First-principles data

ZrPd5 (No. 12) / DFT-r2SCAN / C46 -2.4 GPa